DFT results

| formula | space group | method | result |
|---|---|---|---|
| bilayer CrGeTe3 | - | r2SCAN+rVV10 | layer-breathing force constant per unit area (K_z) 42.6 GPa/nm; interfacial shear stiffness 13.2 GPa/nm; z_min(upper-layer nuclei) − z_max(lower-layer nuclei) 3.51 Å |
| chalcopyrite zinc silicon arsenide | I-42d, tetragonal | HSE06 with spin-orbit coupling where it matters, at 300 K | m*_DOS,h (HSE06) 0.34 m₀ |